scalar-relativistic r²SCAN run on single gas-phase pair of neutral V and Lu atoms, lowest electronic state found, positive if the Lu end is positive finished: dipole moment (0.3 Å apart) = -1.88 D, dipole moment (0.35 Å apart) = 1.91 D, dipole moment (0.4 Å apart) = 2.45 D, dipole moment (0.45 Å apart) = 2.09 D, dipole moment (0.5 Å apart) = 1.68 D, dipole moment (0.6 Å apart) = 0.62 D
scalar-relativistic Hartree-Fock run on single gas-phase pair of neutral Na and Sb atoms, lowest electronic state found, spin-unrestricted (remark: unlike r2SCAN's) finished: net number of unpaired spins (0.3 Å apart) = 0.00, net number of unpaired spins (1.5 Å apart) = 2
rev-vdW-DF2 run on Ag5 cluster on H-terminated Si(111) (one H per top Si atom), lowest form found, unreacted with the surface (remark: the same calculation in r2SCAN+rVV10 missed its lab check; rests on an intact structure that is metastable against reacting with the surface; a cluster changed between flat and heaped in this method; the flat form isn't level) finished: energy to detach one atom as an isolated adatom = 1.26 eV
DD-RSH-CAM run on carbon (C) (#227), Niᵢ (remark: a lower state may be missing; a further charge may be stable; this method missed its lab check) finished: highest stable charge = 1 e, lowest stable charge = 0.00 e
r2SCAN run on diffusion of the Al self-interstitial along the coincidence interface of Al3Sc(111) with Ti(0001), matched at 1:4 surface cells, rotated by 0°, Ti strained by -1.6% and -1.6% (remark: this method missed its lab check; an idealized interface; metastable, as the host can rebuild around the defect) finished: segregation energy from the same defect in bulk Al3Sc (negative if bound) = -0.76 eV
optB88-vdW//rev-vdW-DF2 run on the reaction Sc(CH3C(CH2)CH3)Cl2* → ScCl2* + CH3C(CH2)CH3* on Al/Sc-terminated Al3Sc(111) (remark: this method puts whole depositions too far uphill) finished: reaction energy (each species adsorbed separately) = 0.43 eV
PBEsol on r²SCAN+rVV10 geometries run on wurtzite-phase Al₀.₇₅Sc₀.₂₅N (0001) layer between two grounded Ti-terminated TiB₂ (0001) contacts, 8 cation planes thick, ordered alloy with zigzag chains of the rarer cation, AlB2-type TiB2 strained to fit the film, abrupt single-domain model (remark: the same calculation in r2SCAN+rVV10 missed its lab check; the electrode is strained by up to 6.8%; includes any change in the interface's bonding) finished: change in the electron barrier on polarization switching (pointing away from the electrode minus toward it) = -0.38 eV
r2SCAN run on amorphous In-Ga-Zn-O (In:Ga:Zn = 1:3:2), Zn atom (neighbours O at 1.95, 1.97, 1.99 and 2.10 Å; nearest metal Zn at 3.11 Å; 4.13 Å from the defect) at interstitial H (charge 0; as H on metal; nearest metals Zn at 1.8 Å, Ga at 2.4 Å, Ga at 2.6 Å, Ga at 3.1 Å and Ga at 3.3 Å) (remark: a learned potential made the glass; this form is never the stable one in HSE06) finished: net s spin on the atom (in its PAW sphere) = 0.000 electrons, net p spin on the atom (in its PAW sphere) = 0.001 electrons, net d spin on the atom (in its PAW sphere) = 0.005 electrons
r²SCAN+rVV10 run on Rh_3 adsorbed on NH-for-N substituted TiN(111) (the next N layer fully replaced by NH), lowest form found, unreacted with the surface (remark: this method missed its lab check; rests on an intact structure that is metastable against reacting with the surface; an idealized termination) finished: binding energy per atom against isolated adatoms (positive if bound) = 0.47 eV, energy to detach one atom as an isolated adatom = 1.15 eV, energy per atom relative to the bulk metal = 3.04 eV, binding energy per atom against free atoms (positive if bound) = 2.75 eV
r²SCAN on r²SCAN+rVV10 geometries run on uncovered (110) face of tungsten, surface W atom (bonded to H and 10 W, and to C of the adsorbate; level with the adsorbate-free surface's top heavy atom; one of 2 alike) beside the adsorbed product of the step SiMe3* → SiMe2* + Me* (earlier: SiMe3(NMe2) dissociates at its bond to NMe2), coverage 0.88 per nm² (remark: the product may have lower forms) finished: Bader charge of W (ground state) = 0.11 e, Bader charge of W (with the core hole, counting its charge) = -0.46 e, range of the initial-state W 4f7/2 shifts over the like atoms (highest less lowest) = 0.15 eV
HSE06-D3(BJ)//r²SCAN+rVV10 with a ωB97M-V cluster correction run on H/Si(001)-(2×1), H-covered everywhere but the reaction site, reaction F* + H* → HF(g) (recombinative desorption) at neighbouring atoms of two dimers in one row (Ge-F and Ge-H), 2.36 nm² cell (remark: not checked against measurements; a state with two lone dangling bonds may have a lower, spin-polarized form) finished: reaction energy (to the adsorbed products, before desorption) = 1.78 eV
G₀W₀@r²SCAN + r²SCAN+rVV10 relaxation energies run on GeAsSe (#52), Nᵢ (remark: a lower state may be missing; not converged with the cell's size; not checked against measurements) finished: transition level above valence band (+1/0) = 0.78 eV, transition level above valence band (0/-1) = 1.62 eV
PBE0-D3(BJ)//ωB97X-D3(BJ) run on the gas-phase dissociative ionization e⁻ + TaCl(NMe2) → Ta(NMe2) + Cl⁺ + 2 e⁻ (remark: not checked against measurements; a ground state's spin is unsure) finished: thermochemical threshold energy at 0 K = 18.03 eV
HSE06 run on hafnium oxide (HfO₂) (#29), interstitial iron diffusion, path: the lowest for long-range travel along one line, charge +3 (remark: a change of spin could lower the barrier; a rival form or path lies close; the supercell may bias an open shell's anisotropy; not checked against measurements) finished: lowest principal value of the saddle's elastic dipole less the ground state's orientation average (positive if it expands the crystal) = -15.5 eV, middle principal value of the saddle's elastic dipole less the ground state's orientation average (positive if it expands the crystal) = -5.9 eV, highest principal value of the saddle's elastic dipole less the ground state's orientation average (positive if it expands the crystal) = 11.3 eV
ωB97X-D3(BJ) run on gaseous Ga(OSiH3)⁻, doublet, anion of: (siloxo)gallium (remark: more diffuse functions might bind the anion more; the ion is at best metastable) finished: Ga-O distance = 1.928 Å
r2SCAN run on aluminum (Al) (#225), in uniaxial strain normal to (100), lateral lattice held (remark: not checked against measurements; approximate; only a few wavevectors were tested) finished: true stress at the first instability (by a soft phonon) = 14.0 GPa, engineering tensile strain at the first instability = 21.0 %
ωB97M-V/C-PCM//B3LYP-D4 run on aqueous oxidation of the Si-Si bond of SiH2(OH)-Si(SiH3)2GeH3 (a cluster model of SiGe) by peracetic acid, 3 further explicit waters, etchant at 1 mol/L, an alternative to the lowest path found, one-step oxidation (remark: this method missed its lab check) finished: Gibbs energy barrier at 25 °C (largest rise from the reactants or any minimum reached first) = 106.4 kJ/mol
ωB97M-V/SMD//B3LYP-D4 run on the aqueous cleavage of the Ge-H bond of GeH(GeH3)2-H (a cluster model of germanium) by F⁻, 6 further explicit waters, etchant at 1 mol/L, direct path with no adduct (remark: this method missed its lab check; ωB97M-V's barriers for Ge and SiGe are far above those from measured etch rates) finished: Gibbs energy barrier at 25 °C (largest rise from the reactants or any minimum reached first) = 159.7 kJ/mol, log10 of the Eyring rate per bond in s⁻¹ (25 °C, 1 mol/L of etchant) = -15.2, log10 of the second-order Eyring rate constant per bond in L mol⁻¹ s⁻¹ (25 °C, dilute limit) = -15.2
r²SCAN ΔSCF on HSE06 geometries run on SiO₂ on InGaZnO₄ (both amorphous), O atom (bonded to 1 Si at 1.58 Å and 1 In at 1.98 Å with an angle of 153°; 2.7 Å from the defect's centre; 1.2 Å into the amorphous SiO2 from the interface) at an O vacancy (charge 0; 1.3 Å into the amorphous InGaZnO4 from the interface) in a stack (remark: atoms' shifts narrowly missed their lab check; one small model of the interface; includes a wider rearrangement of the stack; includes this model's interface dipole) finished: core-level O 1s binding-energy shift (relative to the mean line inside the amorphous InGaZnO4 without the defect) = 0.07 eV
BEEF-vdW on rescaled rev-vdW-DF2 geometries run on single Cu-for-Si substitution in the terminating Si plane of NbSi₂(101̄2) (remark: the same calculation in rev-vdW-DF2 missed its lab check on pure metals; metastable, as the impurity lies lower away from the site) finished: substitution energy (Cu taken from solid Cu, Si returned to solid Si) = 1.52 eV, segregation energy (from the like site 4.1 Å deep, negative if this site is favored) = -0.03 eV
a collision-limit estimate on CCSD(T)//PBE0-D3(BJ) run on gas-phase reaction AgCl(C2Me2) → AgCl + butyne, C2Me2: 2-butyne, butyne: 2-butyne (remark: not checked against measurements) finished: log10 of an upper bound on the high-pressure rate constant in s⁻¹ (200 °C) = 3.8, log10 of an upper bound on the high-pressure rate constant in s⁻¹ (300 °C) = 6.1, log10 of an upper bound on the high-pressure rate constant in s⁻¹ (400 °C) = 7.7
optB88-vdW//PBE0-D3(BJ) run on gas-phase reaction Si(CH3)3(N(CH3)2) → SiH(CH3)3 + CH3NCH2 (remark: the same calculation in ωB97M-V missed its lab check on main-group barriers) finished: activation enthalpy at 298 K (one step) = 313.3 kJ/mol
CCSD(T)//PBE0-D3(BJ) run on gas-phase reaction Zr(OMe)4(NH2Me) → Zr(OMe)4 + MeNH2 (remark: not checked against measurements) finished: bond dissociation enthalpy at 298 K = 66.3 kJ/mol
r²SCAN+rVV10 run on monoclinic (P21/c) Hf0.5Zr0.5O2 with S on 6.25% of the anion sites, stress-free, one quasi-random Hf16Zr16O60S4 cell (remark: not checked against measurements) finished: Hill bulk modulus = 184 GPa, Hill shear modulus = 93 GPa
r2SCAN run on amorphous In-Ga oxide (In:Ga = 1:1), O atom (bonded to 2 In and 2 Ga at 1.93 to 2.15 Å), defect-free, quenched sample 1 (remark: such values missed their lab check; a learned potential made the glass) finished: quadrupole coupling C_Q of ¹⁷O = -1.81 MHz, field-gradient asymmetry η = 0.67
HSE06 ΔSCF on r²SCAN+rVV10 geometries run on hydroxylated monoclinic ZrO₂ (1̄11) facet with 4.5 μ-OH groups per nm², O atom (in C4H10O3P; bonded to P; accepting an H bond from O) of reacted BuPO3H2 (split into C4H10O3P (on Zr) and H (on O)), coverage 0.75 per nm² (remark: its lab check passed, but had no case like this; other products may be lower) finished: core-level O 1s binding energy (from the vacuum level of the adsorbate-free surface, calibrated to one measured line) = 535.62 eV, core-level O 1s binding-energy shift (relative to the substrate's own line) = 0.98 eV
rev-vdW-DF2 with spin-orbit coupling run on 5-layer stack of WSe2 in AbA BcB CbC AcA CaC stacking, sites lettered from the bottom, anions in capitals (remark: not checked against measurements) finished: conduction band minimum relative to the vacuum above (at 0.56 of the way from Γ to K) = -4.070 eV, share of the conduction band minimum on layer 1 from the bottom = 2 %, share of the conduction band minimum on layer 2 from the bottom = 8 %, share of the conduction band minimum on layer 3 from the bottom = 32 %, share of the conduction band minimum on layer 4 from the bottom = 47 %, share of the conduction band minimum on layer 5 from the bottom = 11 %
PBEsol run on HZO (HfZrO₄) (#7), Gaᵢ, an ordered alloy, in the lowest form on its migration path (remark: a rival form or path lies close; not checked against measurements) finished: lowest principal value of the elastic dipole (positive if it expands the crystal) (charge +3, Fermi level at the valence band top) = 13.8 eV, middle principal value of the elastic dipole (positive if it expands the crystal) (charge +3, Fermi level at the valence band top) = 17.4 eV, highest principal value of the elastic dipole (positive if it expands the crystal) (charge +3, Fermi level at the valence band top) = 36.1 eV
transition-state theory on rev-vdW-DF2//r²SCAN+rVV10 run on a-Al₂O₃ slab with 7.2 surface OH per nm², reaction RuCp2 → Ru(C5H5)* + C5H5* (RuCp2 = bis(cyclopentadienyl)ruthenium), 1.11 nm² cell, gas at 10 Pa (remark: this method missed its lab check on sticking probabilities; a higher saddle may lie on the way; one patch of a glass that a learned potential made; the saddle covers only part of the step; the saddle may be that of another motion; the slab has a lower form; with estimated vibrations) finished: log10 of the rate constant of the reaction from the adsorbed state in s⁻¹ (250 °C) = -19.7
ωB97M-V//ωB97X-D3(BJ) run on gas-phase dissociative ionization e⁻ + Ga(NMe2) → Ga + NMe2⁺ + 2 e⁻ (remark: not checked against measurements; a ground state's spin is unsure; the ion is taken intact, though it has a lower isomer) finished: thermochemical threshold energy at 0 K = 11.88 eV
ωB97M-V/SMD//B3LYP-D4 with no outer waters run on [MoOF₄(OH)]⁻ dissolved in water, octahedral, singlet finished: HOMO energy = -11.951 eV, LUMO energy (may be a diffuse state) = -1.249 eV, continuum solvation energy = -229.0 kJ/mol, dipole moment (about the center of mass) = 3.52 D
transition-state theory on optB88-vdW//r²SCAN+rVV10 run on bare Ru(0001), bis(ethylcyclopentadienyl)ruthenium adsorbed on a full inhibitor layer of 1,3-dimethylimidazol-2-ylidene (bound by IMe → C5H7N2* + ½ H2; 3.8 per nm²), 1.57 nm² cell, gas at 10 Pa (remark: not checked against measurements; with estimated vibrations) finished: log10 of the equilibrium fractional coverage by the intact molecule, ignoring reactions (250 °C) = -7.2